Calculated properties

With DFT (r2SCAN), we obtain for Ga2SiSe (space group I-42d, tetragonal) (temp. 300 K) a phononic part of the thermal conductivity for heat flow along the crystallographic a axis of 12 W m-1 K-1, a b-direction phonon thermal conductivity kph of 12 W m-1 K-1 and a κL along c of 11 W m-1 K-1.
Calculations on RbLuO2 (space group R-3m) (at 600 K) with DFT (r2SCAN) yield a lattice thermal conductivity κL of 4.0 W m-1 K-1, a monoisotopic lattice thermal conductivity of 4.1 W m-1 K-1, a phonon thermal conductivity κph in grains of size 100 nm of 3.4 W m-1 K-1, a thermal diffusivity due to phonons of 1.6 mm²/s, a ρc_v of 2.46 MJ/(m³ K) and a specific-heat-weighted anharmonic phonon linewidth in percent of frequency of 4.3.
Calculations on Ba4TeSeS2 (space group P2/m, monoclinic) (temp. 300 K) with r2SCAN+rVV10 yield a lattice thermal conductivity κL of 3.3 W m-1 K-1, a monoisotopic lattice thermal conductivity of 3.3 W m-1 K-1, a phonon thermal conductivity κph in grains of size 100 nm of 2.1 W m-1 K-1, a thermal diffusivity due to phonons of 2.9 mm²/s, a ρc_v of 1.12 MJ/(m³ K) and a specific-heat-weighted anharmonic phonon linewidth in percent of frequency of 2.0.
Calculations on SrMg(SO4)2 (space group R-3, rhombohedral) (temp. 600 K) with DFT (r2SCAN) yield a lattice thermal conductivity κL of 1.3 W m-1 K-1, a monoisotopic lattice thermal conductivity of 1.3 W m-1 K-1, a phonon thermal conductivity κph in grains of size 100 nm of 1.2 W m-1 K-1, a thermal diffusivity due to phonons of 0.43 mm²/s, a ρc_v of 3.02 MJ/(m³ K) and a specific-heat-weighted anharmonic phonon linewidth in percent of frequency of 6.6.
Calculations on Y2CoGeO6 (space group P21/c, monoclinic) (temp. 600 K) with r2SCAN+U yield a lattice thermal conductivity κL of 3.4 W m-1 K-1, a monoisotopic lattice thermal conductivity of 3.4 W m-1 K-1, a phonon thermal conductivity κph in grains of size 100 nm of 2.9 W m-1 K-1, a thermal diffusivity due to phonons of 0.99 mm²/s, a ρc_v of 3.49 MJ/(m³ K) and a specific-heat-weighted anharmonic phonon linewidth in percent of frequency of 4.6.
With r2SCAN+rVV10, we obtain for AgAlGeSe4 (space group I-4, tetragonal) (temp. 300 K) a phononic part of the thermal conductivity for heat flow along the crystallographic a axis of 1.8 W m-1 K-1, a b-direction phonon thermal conductivity kph of 1.8 W m-1 K-1 and a κL along c of 1.9 W m-1 K-1.
With DFT (r2SCAN), we obtain for CuInSiS4 (space group I-4) (at 300 K) a lattice thermal conductivity κL of 7.8 W m-1 K-1, a monoisotopic lattice thermal conductivity of 7.9 W m-1 K-1, a phonon thermal conductivity κph in grains of size 100 nm of 3.3 W m-1 K-1, a thermal diffusivity due to phonons of 4.7 mm²/s, a ρc_v of 1.66 MJ/(m³ K) and a specific-heat-weighted anharmonic phonon linewidth in percent of frequency of 2.8.
Calculations on delafossite YbAgO2 (temp. 300 K) with DFT (r2SCAN) yield a lattice thermal conductivity κL of 14 W m-1 K-1, a monoisotopic lattice thermal conductivity of 15 W m-1 K-1, a phonon thermal conductivity κph in grains of size 100 nm of 8.2 W m-1 K-1, a thermal diffusivity due to phonons of 6.6 mm²/s, a ρc_v of 2.20 MJ/(m³ K) and a specific-heat-weighted anharmonic phonon linewidth in percent of frequency of 2.1.